Within LAK, the C_O substitutional defect in the TiN(001)/m-ZrO2(010)/TiN(001) heterostructure with 5.5 O/nm² in excess (interface #1, 10.0 Å from the electrode's outermost atomic layer, in the monoclinic phase of ZrO2, CN = 3 (Zr), 9.2×10¹³/cm²) (remark: one site in one model) is found to have a stable charge state for E_F at the electrode Fermi level of -1 e, a Bader electrons gained by the electrode from the defect of -0.35 and a Bader charge of the C atom of -1.45 e.
Within r²SCAN, an O vacancy in a stack of amorphous HfO2 and amorphous SiO2 between TiN(001) electrodes with 1.7 more O per nm² (9.1 Å from the electrode's outer plane at interface 1 (with the amorphous HfO2) and 3.2 Å from the boundary between the oxides, in the amorphous HfO2, at a site bonded to 4 Hf, 8.6×10¹³ per cm²) (remark: one site in one model) is found to have a stable charge state for E_F at the electrode Fermi level of 0.00 e, a Bader electrons gained by the electrode from the defect of 0.02 and a closest Hf-Hf approach across the vacancy of 3.07 angstrom.
Within LAK, substitutional La at the Hf site in an amorphous HfO2 stack between TiN(001) electrodes (interface #2, 8.5 Å from the electrode's outermost atomic layer, in amorphous HfO2, CN = 6 (O), 8.6×10¹³/cm²) (remark: one site in one model) is found to have a stable charge state for E_F at the electrode Fermi level of -1 e, a Bader electrons gained by the electrode from the defect of -0.43 and a Bader charge of the La atom of 2.20 e.
an O vacancy in a stack of amorphous Ta2O5 between TiN(001) electrodes (9.0 Å from the electrode's outer plane at interface 1, in the amorphous Ta2O5, at a site bonded to 3 Ta, 8.6×10¹³ per cm²) was studied in r²SCAN (remark: one site in one model; only metastable here; the oxide holds a little charge at the Fermi level), where its stable charge state for E_F at the electrode Fermi level equals 0.00 e.